Calculated properties

interstitial cobalt within the layer of free-standing single-layer 2H-MoTe₂
functional: HSE06 hybrid DFT
thermodynamically stable charge state with the Fermi level at mid-gap: 0.00 e
q_max (stable charge states): 1 e
lower end of the range of stable charges: -1 e

interstitial nickel within the layer of free-standing single-layer 2H-WS₂
functional: HSE06 hybrid DFT
thermodynamically stable charge state with the Fermi level at mid-gap: 0.00 e
q_max (stable charge states): 1 e
lower end of the range of stable charges: 0.00 e

Rh_Mo in free-standing monolayer 2H-MoS₂
functional: HSE06 hybrid DFT
thermodynamically stable charge state with the Fermi level at mid-gap: 0.00 e
q_max (stable charge states): 1 e
lower end of the range of stable charges: -1 e

an adatom of Cl on free-standing monolayer InSe
functional: HSE06 hybrid DFT
thermodynamically stable charge state with the Fermi level at mid-gap: 1 e
q_max (stable charge states): 1 e
lower end of the range of stable charges: -1 e

intralayer Te interstitial in free-standing monolayer GaTe
functional: HSE06 hybrid DFT
thermodynamically stable charge state with the Fermi level at mid-gap: 0.00 e
only stable charge state q: 0.00 e

OH_N defect in free-standing single-layer h-BN
functional: HSE06 hybrid DFT
thermodynamically stable charge state with the Fermi level at mid-gap: 0.00 e
only stable charge state q: 0.00 e

adjacent Se vacancies on opposite sides of the layer in free-standing monolayer 1T-PtSe₂
functional: HSE06 hybrid DFT
thermodynamically stable charge state with the Fermi level at mid-gap: 0.00 e
q_max (stable charge states): 1 e
lower end of the range of stable charges: -1 e

Sn_Se in free-standing monolayer 2H-MoSe₂
functional: HSE06 hybrid DFT
thermodynamically stable charge state with the Fermi level at mid-gap: 0.00 e
q_max (stable charge states): 1 e
lower end of the range of stable charges: -1 e

Pd_Se in free-standing monolayer 2H-WSe₂
functional: r2SCAN+rVV10
thermodynamically stable charge state with the Fermi level at mid-gap: 0.00 e

W at the Mo site of a free-standing 2H-phase Janus MoSSe monolayer
functional: rev-vdW-DF2
thermodynamically stable charge state with the Fermi level at mid-gap: 0.00 e

substitutional OH on the S site in freestanding single-layer 1T-ZrS₂
functional: dielectric-dependent range-separated hybrid r2SCAN
thermodynamically stable charge state with the Fermi level at mid-gap: 1 e
q_max (stable charge states): 1 e
lower end of the range of stable charges: -1 e

S adatom on freestanding monolayer 1T-SnS₂
functional: r2SCAN+rVV10
thermodynamically stable charge state with the Fermi level at mid-gap: 0.00 e

free-standing 1T-SnSe₂ monolayer with Se at the Sn site
functional: rev-vdW-DF2
thermodynamically stable charge state with the Fermi level at mid-gap: 0.00 e

sulfur atom replacing oxygen in a free-standing SnO monolayer
functional: rev-vdW-DF2
remark: a further charge may be stable
thermodynamically stable charge state with the Fermi level at mid-gap: 0.00 e

a vacancy of Se beside a vacancy of Se in free-standing monolayer PdSe2 (pentagonal)
functional: rev-vdW-DF2
thermodynamically stable charge state with the Fermi level at mid-gap: 0.00 e

substrate-free 1L black phosphorus (phosphorene) with one adsorbed Ni atom
functional: HSE06 hybrid DFT
thermodynamically stable charge state with the Fermi level at mid-gap: 0.00 e
q_max (stable charge states): 1 e
lower end of the range of stable charges: 0.00 e

substitutional OH on the Se site in freestanding single-layer 1T-HfSe₂
functional: dielectric-dependent range-separated hybrid r2SCAN
thermodynamically stable charge state with the Fermi level at mid-gap: 1 e
q_max (stable charge states): 1 e
lower end of the range of stable charges: -1 e

substitutional P on the S site in a freestanding puckered SnS monolayer
functional: dielectric-dependent range-separated hybrid r2SCAN
thermodynamically stable charge state with the Fermi level at mid-gap: -1 e
q_max (stable charge states): 1 e
lower end of the range of stable charges: -1 e

an adatom of S on free-standing monolayer 1T-HfS2
functional: r2SCAN+rVV10
thermodynamically stable charge state with the Fermi level at mid-gap: 0.00 e

a vacancy on an inner site of N in free-standing monolayer MoSi2N4
functional: HSE06 hybrid DFT
thermodynamically stable charge state with the Fermi level at mid-gap: 0.00 e
q_max (stable charge states): 1 e
lower end of the range of stable charges: -1 e

Al adatom on freestanding monolayer 1T-ZrSe₂
functional: rev-vdW-DF2
remark: a further charge may be stable
thermodynamically stable charge state with the Fermi level at mid-gap: 1 e

Sn adatom on free-standing monolayer GaS
functional: r2SCAN+rVV10
thermodynamically stable charge state with the Fermi level at mid-gap: 1 e

free-standing 1T-PtS₂ monolayer with Pt at the S site
functional: r2SCAN+rVV10
thermodynamically stable charge state with the Fermi level at mid-gap: 0.00 e

an adatom of Ti on free-standing monolayer antimonene (buckled honeycomb)
functional: rev-vdW-DF2
thermodynamically stable charge state with the Fermi level at mid-gap: 0.00 e

tin atom replacing silicon in a free-standing WSi₂N₄ monolayer
functional: rev-vdW-DF2
thermodynamically stable charge state with the Fermi level at mid-gap: -1 e

substitutional P on the S site in a freestanding puckered GeS monolayer
functional: rev-vdW-DF2
thermodynamically stable charge state with the Fermi level at mid-gap: -1 e